orthorhombic LiCs₂P in No. 63 | r²SCAN+rVV10 | effective electron mass in the c direction: 0.26 mₑ | conduction-band effective mass along b: 0.27 mₑ | electron effective mass along a: 0.28 mₑ